the reaction Ir(EtCp)(cod)(g) + Al(CH3CH(CH2)CH3)3(g) → IrAl(s) + cyclo[C(CCH2)CHCHCHCH](g) + 1/2 CH2CHCCH(g) + 6 CH3CCH(g) + 8 H2(g), cod: 1,5-cyclooctadiene
functional: ωB97M(2) with measured sublimation enthalpies and rev-vdW-DF2's formation energy of the solid
remark: the same calculation in ωB97M-V missed its lab check
enthalpy change of the reaction at 298 K: 17.17 eV

dissociation of CoO(acac)* into Co(acac)* and O* on Co(0001), acac: acetylacetonate
functional: harmonic transition-state theory on r²SCAN+rVV10//rev-vdW-DF2
remark: the same calculation in rev-vdW-DF2 missed its lab check on barriers; the saddle has no imaginary mode on a rigid slab
log10(k$_{1}$/s⁻¹), forward step, T = 200 °C: 8.0
log10(k$_{1}$/s⁻¹), forward step, T = 300 °C: 8.7
log10(k$_{1}$/s⁻¹), forward step, T = 400 °C: 9.2
log₁₀(k_−1/s⁻¹), reverse step, per site with θ = 1 for each reacting adsorbate, T = 300 °C: 11.3